Computed values

* the aqueous cleavage of the Si-Si bond of Si(OH)-Si at a corner of a ten-atom cage cut from silicon and capped with H, as on a (111) face (a cluster model of silicon) by OH⁻, 3 further explicit waters, etchant at 1 mol/L, direct path with no adduct: ωB97M-V/SMD//B3LYP-D4 (remark: this method missed its lab check) ΔEel(separated reactants → reactant complex) -81.9 kJ mol⁻¹, electronic energy of the first transition state relative to the separated reactants (Si-O forms, Si-Si breaks and H transfer) -3.9 kJ/mol, electronic energy of the intermediate (bond cleaved, new group on the center) relative to the separated reactants -62.7 kJ mol⁻¹, ΔE(TS2, H transfer) relative to separated reactants -40.4 kJ mol⁻¹, electronic energy of the product complex relative to the isolated reactants -144.2 kJ mol⁻¹
* the aqueous cleavage of the Ge-O bond of GeF3-OSiH3 (a cluster model of SiGe's oxide) by HF2⁻, 3 further explicit waters, etchant at 1 mol/L, associative path: ωB97M-V/SMD//B3LYP-D4 (remark: this method missed its lab check) ΔEel(separated reactants → reactant complex) -24.3 kJ mol⁻¹, electronic energy of intermediate 1 (adduct) referenced to the infinitely separated reactants -122.9 kJ mol⁻¹, electronic energy of the second transition state relative to the separated reactants (Ge-F forms and H transfer) -112.4 kJ/mol, electronic energy change on forming the second intermediate (an adduct) from the isolated reactants -169.6 kJ mol⁻¹, ΔE(TS3, H transfer) relative to isolated reactants -160.5 kJ mol⁻¹, electronic energy of the adduct (third intermediate) referenced to the infinitely separated reactants -164.0 kJ mol⁻¹
* aqueous cleavage of the In-N bond of [In(OH)3-NH2]⁻ (a cluster model of InN in an alkali) by F⁻, explicit solvation by 3 further H2O, 1 mol dm⁻³ etchant, mechanism in which the metal first coordinates the new ligand: ωB97M-V/SMD//B3LYP-D4 (remark: this method missed its lab check; continuum solvation is poor at so high a charge; includes the metal's uptake of water; the metal may hold too few waters) ΔEel(separated reactants → reactant complex) -101.2 kJ mol⁻¹, electronic energy of transition state 1 (indium–fluorine bond formation) referenced to the infinitely separated reactants -89.1 kJ mol⁻¹, reaction intermediate electronic energy (bond not yet cleaved, incoming non-water group coordinated to the metal, zero at infinitely separated reactants) -105.3 kJ mol⁻¹, electronic energy of the indium–nitrogen bond cleavage transition state (TS2) referenced to the infinitely separated reactants -77.7 kJ mol⁻¹, electronic energy of the product complex relative to the isolated reactants -90.1 kJ mol⁻¹
* the aqueous oxidation of the Si-Ge bond of SiH2(GeH3)-GeH3 (a cluster model of SiGe) by H2O2 with HCl, 3 further explicit waters, etchant at 1 mol/L, its parts already together, one-step oxidation: ωB97M-V/SMD//B3LYP-D4 (remark: this method missed its lab check) ΔEel(separated reactants → reactant complex) -21.7 kJ mol⁻¹, electronic energy of the transition state relative to the separated reactants (Si-O forms, Ge-O forms, Si-Ge breaks, O-O breaks and H transfer) 95.5 kJ/mol, electronic energy of the product complex relative to the isolated reactants -453.5 kJ mol⁻¹
* wet-etch step in which H3PO4 in water breaks the Si-N bond of the SiCN cluster model Si(CH3)2(NH2)-NHSiH3, extra explicit waters: 3, etchant: 1 M, mechanism: associative: ωB97M-V/SMD//B3LYP-D4 (remark: this method missed its lab check) ΔEel(separated reactants → reactant complex) -90.4 kJ mol⁻¹, electronic energy of transition state 1 (silicon–oxygen bond formation) referenced to the infinitely separated reactants -69.4 kJ mol⁻¹, electronic energy of intermediate 1 (adduct) referenced to the infinitely separated reactants -95.9 kJ mol⁻¹, ΔE(TS2, H transfer) relative to separated reactants -69.2 kJ mol⁻¹, electronic energy change on forming the second intermediate (an adduct) from the isolated reactants -123.0 kJ mol⁻¹, electronic energy of the third transition state (Si–N bond breaking) with respect to the separated reactants -104.8 kJ mol⁻¹
* the aqueous cleavage of the Si-N bond of Si(NHSiH3)(NH2)2-NH2 (a cluster model of silicon nitride) by water, 3 further explicit waters, in pure water, associative path: ωB97M-V/SMD//B3LYP-D4 (remark: this method missed its lab check) ΔEel(separated reactants → reactant complex) -37.7 kJ mol⁻¹, electronic energy of transition state 1 (silicon–oxygen bond formation) referenced to the infinitely separated reactants 27.4 kJ mol⁻¹, electronic energy of intermediate 1 (adduct) referenced to the infinitely separated reactants -68.3 kJ mol⁻¹, ΔE(TS2, H transfer) relative to separated reactants -41.1 kJ mol⁻¹, electronic energy change on forming the second intermediate (an adduct) from the isolated reactants -57.2 kJ mol⁻¹, ΔE(TS3, H transfer) relative to isolated reactants -48.4 kJ mol⁻¹
* the aqueous cleavage of the Si-Br bond of Si(SiH3)3-Br (a cluster model of silicon after a halogen's etch) by water (helped by NH4⁺), 3 further explicit waters, etchant at 1 mol/L, associative path: ωB97M-V/SMD//B3LYP-D4 (remark: this method missed its lab check) ΔEel(separated reactants → reactant complex) -33.2 kJ mol⁻¹, electronic energy of transition state 1 (silicon–oxygen bond formation) referenced to the infinitely separated reactants -30.6 kJ mol⁻¹, E_elec rel. to isolated reactants (INT, adduct) -47.7 kJ mol⁻¹, electronic energy of the second transition state (Si–Br bond breaking with hydrogen transfer) with respect to the isolated reactants -39.3 kJ mol⁻¹, electronic energy of the product complex relative to the isolated reactants -53.2 kJ mol⁻¹
* aqueous reaction of HF with Si(OH)F2–NHSiH3 (a molecular model of silicon nitride) to cleave the Si–N linkage, extra explicit waters: 3, etchant: 1 M, mechanism: associative: ωB97M-V/SMD//B3LYP-D4 (remark: this method missed its lab check) ΔEel(separated reactants → reactant complex) -32.0 kJ mol⁻¹, TS1 electronic energy relative to infinitely separated reactants (Si-F bond forming, 2 H transfers) -21.9 kJ mol⁻¹, electronic energy of intermediate 1 (adduct) referenced to the infinitely separated reactants -59.7 kJ mol⁻¹, ΔE(TS2, H transfer) relative to separated reactants -49.8 kJ mol⁻¹, electronic energy change on forming the second intermediate (an adduct) from the isolated reactants -85.6 kJ mol⁻¹, electronic energy of the product complex relative to the isolated reactants -115.0 kJ mol⁻¹